Simulation summary

## KRb2Ag3Sb2 [R-3m]
WC results
remark: doubtful: it includes the strain energy of another functional's geometry
excess enthalpy over a mechanical mixture of R-3m K3Ag3Sb2 and R-3m Rb3Ag3Sb2: 16.63 meV atom⁻¹